| formula | space group | theory | bulk modulus K [GPa] |
|---|---|---|---|
| tetragonal PtTiZr | No. 107 | GGA-PBEsol | 161 |